free pair of neutral iron and yttrium atoms, lowest-energy spin-unrestricted solution found | scalar-relativistic LDA (remark: unlike r2SCAN's) | net number of unpaired spins (0.35 Å apart): 1
aqueous cleavage of the Si-O bond of Si(CH(CH3)2)(OH)2-OSiH3 (a cluster model of a low-k film or a silane's monolayer) by water, microsolvated by 3 additional waters, in pure water, associative channel | r2SCAN-D4/SMD//B3LYP-D4 (remark: this method missed its lab check; the change with temperature is unreliable) | log10 of the Eyring rate per bond in s⁻¹ (80 °C, in pure water): -3.2 | log10 of the Eyring rate per bond in s⁻¹ (160 °C, in pure water): -2.2
zinc-blende SiGe [F-43m], C on Si's site next to a vacancy of Si, an ordered alloy, net spin 0 μB at charge 0 and 1 μB at charge -1 | DD-r2SCAN (remark: the same atoms are lower as another defect; the spin is unsure; a lower electronic state was found; the carrier moves to other atoms on the way, and a lower barrier may exist; such barriers missed their lab check, and real ones can be far lower) | Marcus capture barrier (electron capture at charge 0): 0.43 eV
gas-phase dissociation SeMe(NCO)⁻ → Se(NCO)⁻ + CH3 | ωB97M-V//ωB97X-D3(BJ) (remark: not checked against measurements) | dissociation energy at 0 K: 1.33 eV
electron-induced dipolar dissociation of gaseous RuH2F into H⁻ and RuHF⁺ | PBE0-D3(BJ)//ωB97X-D3(BJ) (remark: not checked against measurements; a species has a lower, rearranged form) | thermochemical threshold energy at 0 K: 10.59 eV
a 3-layer stack of MoS2 in AbA CaC AcA stacking, sites lettered from the bottom, anions in capitals | HSE06 on r2SCAN+rVV10 geometries (remark: not checked against measurements) | valence band maximum relative to the vacuum above (at Γ): -5.825 eV | share of the valence band maximum on layer 1 from the bottom: 26 % | share of the valence band maximum on layer 2 from the bottom: 57 % | share of the valence band maximum on layer 3 from the bottom: 17 % | conduction band minimum relative to the vacuum above (at K): -4.220 eV | share of the conduction band minimum on layer 1 from the bottom: 0.00 %
a-HfO2 (6.7 OH/nm²), reaction O-H* + SiMe(NMe2)3 → O-SiMe(NMe2)2* + HNMe2 (SiMe(NMe2)3 = tris(dimethylamino)(methyl)silane), in-plane cell area 1.19 nm² | ωB97M-V//r2SCAN+rVV10 (remark: not checked against measurements; one patch of a glass that a learned potential made) | reaction energy (from the separated reactants to the adsorbed products): -1.65 eV | reaction energy (from the separated reactants to the separated products): -1.08 eV | reaction energy (from the separated reactants to the separated products, with the surface annealed): -1.24 eV | desorption energy of the gaseous product: 0.57 eV
a-GaZnO (Ga:Zn = 2:1), Zn atom (bonded to 4 O; 2.19 Å from the defect) at an O vacancy holding one H (charge +1; as H on metal; the missing O was bonded to 2 Ga and 1 Zn; nearest metals Ga at 1.8 Å, Zn at 2.2 Å, Ga at 2.8 Å, Ga at 3.1 Å and Ga at 3.3 Å) | HSE06 on r2SCAN geometries (remark: such values missed their lab check; a learned potential made the glass) | quadrupole coupling C_Q of ⁶⁷Zn: -28.6 MHz
bare palladium (111) facet, etch step HF(g) → F (on 3 Pd) + H (on 3 Pd) (HF breaking its H-F bond), 1.05 nm² slab cell | r2SCAN+rVV10 (remark: not checked against measurements; r2SCAN+rVV10's magnetism here may be an artefact) | adsorption energy before reaction (negative if bound): -0.28 eV | reaction energy (from the separated reactants to the product): -0.34 eV
a-In2O3, O atom (bonded to 4 In; 3.16 Å from the defect) at an O vacancy holding one H (charge +1; as H on metal; the missing O was bonded to 4 In; nearest metals In at 2.2 Å, In at 2.2 Å, In at 2.4 Å, In at 2.6 Å and In at 3.6 Å) | LAK on r2SCAN geometries (remark: such values missed their lab check; a learned potential made the glass; includes a lasting rearrangement of the glass) | quadrupole coupling C_Q of ¹⁷O: -2.05 MHz
a-SiO2 with 4.1 OH/nm², reaction O-H* + SiMe3(NEt2) → O-SiMe3* + HNEt2 (first ligand exchange), in-plane supercell area 1.45 nm² | rev-vdW-DF2//r2SCAN+rVV10 (remark: r2SCAN+rVV10 missed its lab check on barriers; a higher saddle may lie on the way; one patch of a glass that a learned potential made; the reference surface relaxed to a lower form; the saddle covers only a later part of the step) | activation barrier (from the start of the path): 0.69 eV | transition-state energy (relative to the separated reactants): -0.60 eV | reverse barrier (from the adsorbed products): 0.86 eV | overall barrier (largest rise from any state to a later one, desorption included): 0.69 eV
polar Pca2₁ phase of ZrO2 with 6.25 cat.% Ge, Zr30Ge2O64 SQS (one configuration), (001) film strained biaxially by -3%, collective polarization reversal with role reversal of polar and spacer layers | r2SCAN (remark: not checked against measurements) | switching barrier: 24.7 meV per formula unit | energy of the reversed state relative to the start, with the dopants left in place: 0.0 meV per formula unit | spontaneous polarization (half the charge switched along c): 53.1 μC/cm²
polar orthorhombic (Pca21) Hf0.5Zr0.5O2 with Ge on 6.25% of the cation sites, (001) film at -2% biaxial strain, one quasi-random Hf15Zr15Ge2O64 cell, uniform polarization reversal through the tetragonal structure | PBEsol (remark: not checked against measurements) | switching barrier: 40.2 meV per formula unit | energy of the reversed state relative to the start, with the dopants left in place: 9.1 meV per formula unit | spontaneous polarization (half the charge switched along c): 53.6 μC/cm²
free pair of neutral magnesium and rubidium atoms, lowest state identified, atoms colliding head-on, vs. initial relative kinetic energy | scalar-relativistic PBE0 (remark: not checked against measurements) | distance of closest approach (at 1 eV): 2.715 Å | distance of closest approach (at 3 eV): 2.213 Å | distance of closest approach (at 10 eV): 1.700 Å | distance of closest approach (at 30 eV): 1.343 Å | distance of closest approach (at 100 eV): 0.984 Å | distance of closest approach (at 300 eV): 0.714 Å
anatase TiO2 with 1 Mg for Ti and 2 interstitial H in 8 formula units, lowest arrangement found, stress-free | LDA (remark: the same calculation in r2SCAN+rVV10 missed its lab check; these methods wrongly put other TiO2 phases below rutile) | energy relative to the rutile phase: -4.4 meV per formula unit
bare Ru(0001), reaction [C3H7O]* + HfCl4 → Cl* + [C3H7O]HfCl3* at a full inhibitor layer of isopropanol (bound by iPrOH → C3H7O* + ½ H2; 3.8 per nm²), less one molecule per cell,, 1.57 nm² cell, gas at 10 Pa | transition-state theory on r2SCAN+rVV10 (remark: not checked against measurements; a higher saddle may lie on the way; an unconfirmed saddle; with estimated vibrations) | Arrhenius activation energy of the reaction from the adsorbed state (250 °C): 0.27 eV | log10 of the prefactor of the reaction from the adsorbed state in s⁻¹ (250 °C): 13.1 | log10 of the rate constant of the reaction from the adsorbed state in s⁻¹ (250 °C): 10.5 | log10 of the reverse rate constant in s⁻¹ (250 °C): 12.3 | log10 of the forward rate per site in s⁻¹, ignoring the reverse reaction (250 °C): 4.1
hydroxylated α-Al2O3(0001), with 15.3 bridging OH per nm², F atom (in F5W; bonded to W) of the adsorbed product of the step O-H* + WF6 → O-WF5* + HF, coverage 0.73 per nm² | HSE06 ΔSCF on r2SCAN+rVV10 geometries (remark: not checked against measurements; the product may have lower forms; less sure, as electrons probably drifted into a level that the hole pulls down) | core-level F 1s binding-energy shift (relative to F bonded to W in gaseous WF6): -4.49 eV
AbA BcB-stacked parallel heterobilayer of MoSe2 atop WSe2, bottom-up stacking notation, uppercase anions, strained into a commensurate 1×1 cell | HSE06 on r2SCAN+rVV10 geometries (remark: not checked against measurements) | valence band maximum relative to the vacuum above (at Γ): -5.525 eV | share of the valence band maximum on layer 1 from the bottom: 58 % | share of the valence band maximum on layer 2 from the bottom: 42 % | conduction band minimum relative to the vacuum above (at K): -3.813 eV | share of the conduction band minimum on layer 1 from the bottom: 0.00 % | share of the conduction band minimum on layer 2 from the bottom: 100 %
ZnGaInO4 [P2/m], (Li_Zn + Va_In) complex, with an ordered cation distribution, In sublattice site surrounded by 6 O at 2.19 Å on average, net spin moment 1 μB when the charge is -1 and 2 μB when it is -2, in a metastable geometry when it is -1 | HISS (remark: may be a broken-symmetry spin state; one charge is never the lowest (negative U); such values missed their lab check) | relaxation energy (charge -1, from the geometry of charge -2): 1.18 eV | Huang Rhys factor (charge -1, from the geometry of charge -2): 35 | effective phonon energy (charge -1, along the -1/-2 configuration coordinate): 29 meV | relaxation energy (charge -2, from the geometry of charge -1): 1.52 eV | Huang Rhys factor (charge -2, from the geometry of charge -1): 43 | effective phonon energy (charge -2, along the -1/-2 configuration coordinate): 32 meV
the reaction CoH* → Co* + H* on Co/Si-terminated CoSi(100) | rev-vdW-DF2 (remark: this method puts whole depositions too far uphill) | reaction energy (each species adsorbed separately): 0.42 eV
gas-phase dissociation P(vinyl)2 → P(vinyl) + C2H3 | CCSD(T)//ωB97X-D3(BJ) (remark: not checked against measurements) | bond dissociation energy at 0 K: 3.12 eV
gas-phase dissociative electron attachment e⁻ + InMe(NH2) → InMe + NH2⁻ | CCSD(T)//ωB97X-D3(BJ) (remark: not checked against measurements) | thermochemical threshold energy at 0 K: 0.87 eV
amorphous phase of In-Ga-Zn-O with 3:1:1 cation stoichiometry, In atom (bonded to 6 O; 3.78 Å from the defect) at interstitial H (charge -1; as a hydroxyl; nearest metals Ga at 2.5 Å, In at 2.7 Å, In at 3.0 Å, In at 3.0 Å and In at 3.3 Å) | r2SCAN (remark: such values missed their lab check, which had only other elements; a learned potential made the glass; it may ionize in a larger cell; metals trap two of the electrons, and in HSE06 such forms are almost never as stable as charge +1; includes a lasting rearrangement of the glass; the sign means little, as η is near 1) | quadrupole coupling C_Q of ¹¹⁵In: 212 MHz | field-gradient asymmetry η: 0.90
wurtzite GaN(0001) sandwiched between short-circuited B-terminated TiB2(0001) electrodes, ferroelectric: 8 cation layers, single domain, electrodes: AlB2-type TiB2 strained to the ferroelectric, interfaces: abrupt | LDA on r2SCAN+rVV10 geometries (remark: not checked against measurements; the electrode is strained by up to 5.2%; carriers spilled into the film in r2SCAN+rVV10, so barriers and fields reflect a pinned band edge, not the interface) | out-of-plane electric field in the film (negative if it opposes the polarization): 7.3 MV/cm
oxidative addition reaction RhCl(CO) + HI → RhHClI(CO) in the gas phase | ωB97X-D3(BJ) | I-H distance (broken bond, in the product): 2.90 Å | I-H Mayer bond order (broken bond, in the product): 0.00 | Rh-I distance (new bond in the product): 2.54 Å | Rh-I Mayer bond order (new bond in the product): 1.03 | Rh-H distance (new bond in the product): 1.49 Å | Rh-H Mayer bond order (new bond in the product): 0.90
gas-phase dissociative electron attachment e⁻ + GeMe3(vinyl) → GeMe2(vinyl)⁻ + CH3 | r2SCAN-D4//ωB97X-D3(BJ) (remark: not checked against measurements) | thermochemical threshold energy at 0 K: 1.81 eV
gas-phase dissociative electron attachment e⁻ + BH2(NEt2) → BH(NEt2)⁻ + H | r2SCAN-D4//ωB97X-D3(BJ) (remark: not checked against measurements) | thermochemical threshold energy at 0 K: 4.52 eV
gas-phase reaction MoHCl3(NCMe)2 → MoCl2(NCMe)2 + HCl, NCMe: acetonitrile | PBE0-D3(BJ) | magnitude of the transition state's imaginary frequency: 55 cm-1 | Mo-H distance in the transition state (breaking bond): 2.016 Å | Mo-Cl distance in the transition state (breaking bond): 3.307 Å | Cl-H distance in the transition state (forming bond): 1.410 Å
a single Mo adatom on one layer of pseudomorphic Co on Cu(100) | RPBE (remark: not checked against measurements; the adatom is metastable, as it's lower once it enters or rearranges the surface; the added element's arrangement is assumed) | hopping diffusion barrier in the easiest direction: 0.688 eV | barrier for exchange with a surface atom: 0.389 eV
the gas-phase dissociative electron attachment e⁻ + SnCl3(NHMe) → SnCl3 + NHMe⁻ | PBE0-D3(BJ)//ωB97X-D3(BJ) (remark: not checked against measurements) | thermochemical threshold energy at 0 K: 2.30 eV
free pair of neutral neon and tantalum atoms, ΔE = E_pair − ΣE_atom, lowest electronic state identified | scalar-relativistic ωB97M-V (remark: not checked against measurements; lacks spin-orbit coupling, which matters here) | interaction energy (2.4 Å apart): 0.356 eV | interaction energy (2.6 Å apart): 0.210 eV | interaction energy (2.8 Å apart): 0.120 eV | interaction energy (3 Å apart): 0.063 eV
amorphous Si3N4 with 4.3 NH2 and 4.3 NH per 100 Å² of surface, reaction N-H* + HfCp(NMe2)3 → N-Hf(C5H5)(NMe2)2* + HNMe2 (HfCp(NMe2)3 = (cyclopentadienyl)tris(dimethylamido)hafnium) at a full inhibitor layer of 1,2,4-triazole (bound by triazole + NH2* → C2H2N3* + NH3; 3.4 per nm²), less one molecule per cell,, 1.16 nm² supercell, gas pressure 10 Pa | transition-state theory on r2SCAN+rVV10 (remark: not checked against measurements; a lower path may exist; an unconfirmed saddle; its edge-sharing tetrahedra may be unusually reactive; one patch of a glass that a learned potential made; the slab has a lower form; with estimated vibrations) | Arrhenius activation energy of the reaction from the adsorbed state (250 °C): 1.47 eV | log10 of the prefactor of the reaction from the adsorbed state in s⁻¹ (250 °C): 9.6 | log10 of the rate constant of the reaction from the adsorbed state in s⁻¹ (250 °C): -4.5 | log10 of the reverse rate constant in s⁻¹ (250 °C): 10.9 | log10 of the reaction probability per collision (250 °C): -13.6